Computed values

Q: What does PBEsol give for Cu₂SeSO₈ in Amm2, #38?
A: The density is 4.426 g/cm³, the mean distance to the nearest neighbour is 1.637 Å, the lattice constant a is 6.479 Å, the lattice constant b is 5.385 Å, the lattice constant c is 7.873 Å and the mean distance from Se to its 4 nearest neighbours is 1.676 Å.

Task: estimate the PBEsol result for LaZn₃Pt₂ in P6/mmm, #191.
Answer: density 11.34 g/cm³, mean distance to the nearest neighbour 2.705 Å, lattice constant a 5.388 Å, lattice constant c 4.225 Å, mean distance from Zn to its 6 nearest neighbours 2.647 Å and mean distance from Pt to its 6 nearest neighbours 2.623 Å

Task: estimate the PBE result for TaW₃CN₃ in P3m1, #156.
Answer: density 15.50 g/cm³, mean distance to the nearest neighbour 2.182 Å, lattice constant a 2.889 Å, lattice constant c 11.66 Å and mean distance from W to its 6 nearest neighbours 2.192 Å

Q: What does PBEsol give for Nb₆O₃SiC₂ in C2, #5?
A: The density is 7.619 g/cm³, the mean distance to the nearest neighbour is 2.237 Å, the lattice constant a is 4.273 Å, the lattice constant b is 10.48 Å, the lattice constant c is 6.684 Å and the β of the conventional cell is 106.8 °.

In experiments on SnSe2 (trigonal, P-3m1), the density is 6.01 g/cm³.
Task: estimate the PBEsol result for SnSe2 in Fd-3m.
Answer: density 5.794 g/cm³, mean distance to the nearest neighbour 2.714 Å, lattice constant a 10.82 Å and mean distance from Se to its 3 nearest neighbours 2.714 Å

Task: estimate the PBE result for NiPt₅GeSi₅ in Pm, #6.
Answer: density 11.80 g/cm³, mean distance to the nearest neighbour 2.441 Å, lattice constant a 6.023 Å, lattice constant b 3.463 Å, lattice constant c 8.421 Å and β of the conventional cell 91.79 °

Q: What does PBEsol give for Sc₂In₂GaN₅ in Cm, #8?
A: The density is 6.712 g/cm³, the mean distance to the nearest neighbour is 2.227 Å and the mean distance from Ga to its 6 nearest neighbours is 2.185 Å.

Q: What does r2SCAN give for SnCSi₂₂ in P1, #1?
A: The density is 2.650 g/cm³, the mean distance to the nearest neighbour is 2.261 Å, the lattice constant a is 6.594 Å, the lattice constant b is 8.520 Å, the lattice constant c is 9.334 Å and the mean distance from Sn to its 4 nearest neighbours is 2.537 Å.

Task: estimate the PBEsol result for BaSrZrPbO₆ in F-43m, #216.
Answer: density 6.915 g/cm³, mean distance to the nearest neighbour 2.254 Å, lattice constant a 8.410 Å, mean distance from Ba to its 12 nearest neighbours 2.974 Å and mean distance from Sr to its 12 nearest neighbours 2.974 Å

Q: What does PBE give for InW in Pm-3m?
A: The density is 13.58 g/cm³, the mean distance to the nearest neighbour is 2.873 Å, the mean distance from W to its 8 nearest neighbours is 2.873 Å and the mean distance from In to its 8 nearest neighbours is 2.873 Å.

Task: estimate the PBEsol result for B₆P₅N in P31m, #157.
Answer: density 3.086 g/cm³, mean distance to the nearest neighbour 1.792 Å, lattice constant a 5.333 Å, lattice constant c 5.106 Å, mean distance from N to its 4 nearest neighbours 1.618 Å and mean distance from P to its 4 nearest neighbours 1.961 Å

Q: What does r2SCAN give for Al₆As₄SbP in C222, #21?
A: The density is 3.626 g/cm³, the mean distance to the nearest neighbour is 2.447 Å, the lattice constant a is 5.729 Å, the lattice constant b is 17.14 Å, the lattice constant c is 5.728 Å and the mean distance from Sb to its 4 nearest neighbours is 2.612 Å.